## ditantalum carbide in P$\bar{3}$m1, Cl at an interstitial site (Cl$_{\mathrm{i}}$), most stable site, Cl takes a site of C and pushes that atom out, Cl next to 6 Ta, host C displaced off the lattice sites
DFT-r2SCAN results
nearest Cl–Ta separation: 2.36 angstrom
d(Cl–V_C) with the vacancy at the nearest ideal C site: 0.01 angstrom